DFT results

compound  space group  method  shear sound speed (polycrystalline) [km s⁻¹]  Debye temperature from elastic wave velocities [K]
Ta3NbCo2Si4  C2  PET-OMat-S (machine-learned potential)  3.563  486.9
Ti12Fe3Co  C2/m  MACE-MPA-0 (machine-learned potential)  3.130  425.9
Mg2Cd4TeSe5  P1  PET-OMat-S (machine-learned potential)  1.791  192.8
Sr4AgAu3Bi4  P-43m  HSE06 hybrid DFT  1.469  157.1